Simulation summary

crystal & symmetry & theory & result \\
\hline
RbAu & F-43m & r2SCAN+rVV10 & magnetic moment 0.0 μB/atom \\
Mg3Se2S & Cmc21 & r2SCAN+rVV10 & bulk modulus 54 GPa \\